Calculated properties

B3LYP-D4/C-PCM with no outer waters predicts that [Ce(H3SiO4)2(OH)(H2O)4](aq) (distorted capped trigonal prismatic, doublet, ligand bound by 2 O, protonated at O ×6; ligand, in any protonation state: silicate) has a shortest Ce–O(ligand) bond length of 2.328 angstrom, a longest Ce–O(L) distance of 2.337 angstrom, a bond length R(Ce–OH) of 2.344 angstrom, a shortest Ce–O(water) distance of 2.663 angstrom and a longest Ce–O(H2O) bond of 2.709 angstrom.